{"formula": "Ca₃Cr₂O₇", "sg": "I4/mmm", "xc": "CHGNet 0.3.0 (machine-learned potential)", "remark": "not the ground state", "lowest Γ-point phonon frequency excluding acoustic modes (imaginary reported as negative) [cm⁻¹]": -157.2}
{"formula": "Hf₆SiAs₂", "sg": "P3", "xc": "MACE-MPA-0 (machine-learned potential)", "lowest Γ-point phonon frequency excluding acoustic modes (imaginary reported as negative) [cm⁻¹]": 68.59}